Computed values

Calculations on the Cl_Se defect (3-fold site) in Cs2BaCd2Se4 [C2/m, No. 12] (on 1 of 12 sublattice sites) with GW (G₀W₀@r2SCAN) yield a calculated HOMO-LUMO gap of 1.020 eV. Calculations on the As_Si defect in stishovite (silica) [P4_2/mnm, No. 136] (on 1 of 8 sublattice sites) with DFT-LDA yield a calculated HOMO-LUMO gap of 0.000 eV. Calculations on the Br_Si defect in hexagonal tungsten disilicide (on 1 of 18 sublattice sites) with HSE06 hybrid DFT yield a calculated HOMO-LUMO gap of 0.000 eV. With DFT-LDA, we obtain for the Sn_As defect (next to 4 In) in In6GaP4As3 [Cm, No. 8] (on 1 of 9 sublattice sites) a calculated HOMO-LUMO gap of 0.000 eV. Calculations on the Bi_Te defect in Hg3SeTe2 [Imm2, No. 44] (on 1 of 10 sublattice sites) with DFT-LDA yield a calculated HOMO-LUMO gap of 0.000 eV. Calculations on a neutral P vacancy (next to 3 B) in Ga2B3P5 [Imm2] (30-atom cell) with HSE06 hybrid DFT yield a calculated HOMO-LUMO gap of 0.000 eV. With DD-PBE0, we obtain for the Al_B defect in RaB2PbO6 [R-3, No. 148] (on 1 of 8 sublattice sites) a calculated HOMO-LUMO gap of 4.125 eV. Calculations on the V_Hf[0] defect (4-fold site) in ScHf2NbO8 [I-4, No. 82] (24-atom host supercell) with HSE06 hybrid DFT yield a calculated HOMO-LUMO gap of 2.141 eV, a total magnetization of the cell of 4 Bohr magnetons and a largest atomic spin magnetic moment of 0.828 Bohr magnetons. With r2SCAN meta-GGA, we obtain for the Cl_Se defect (site 1 of 2) in NaRhSe2 [R3m, No. 160] (with 25% chlorine) a calculated HOMO-LUMO gap of 0.000 eV. With DD-r2SCANH, we obtain for the V_O[0] defect (4-fold site) in Sr2ZrTiO6 [C2/m, No. 12] (30-atom host supercell) a calculated HOMO-LUMO gap of 0.000 eV, a total magnetization of the cell of 2 Bohr magnetons and a largest atomic spin magnetic moment of 0.327 Bohr magnetons. With SOGGA, we obtain for the V_N[0] defect (site 5 of 5) in GaAl5N5P [Cm, No. 8] (36-atom host supercell) a calculated HOMO-LUMO gap of 0.000 eV. With B1WC, we obtain for the F_C defect in silver tetracyanoborate [P-43m, No. 215] (on 1 of 12 sublattice sites) a calculated HOMO-LUMO gap of 1.946 eV, a total magnetization of the cell of 1 Bohr magnetons and a largest atomic spin magnetic moment of 1.154 Bohr magnetons. With DFT-LDA, we obtain for the V_Zn[0] defect in a sheet of MgZnBi (24-atom host supercell) a calculated HOMO-LUMO gap of 0.000 eV. With AM05, we obtain for the Cu_i[0] defect in ordered Ge0.75Si0.25 [Cmcm, No. 63] (32-atom host supercell) a calculated HOMO-LUMO gap of 0.000 eV. With GAM, we obtain for Sb substituting for Te (next to 4 Pb and 2 Sn) in PbSnSeTe [Pmm2] (1 in 8) (remark: doubtful: it relaxed to a cell whose proportions differ from the given one's by over 8%) a calculated HOMO-LUMO gap of 0.000 eV. With r2SCAN meta-GGA, we obtain for the N_O defect (site 6 of 8) in MgCd2ZnO4 [Cm, No. 8] (with 12.5% nitrogen) a calculated HOMO-LUMO gap of 0.000 eV.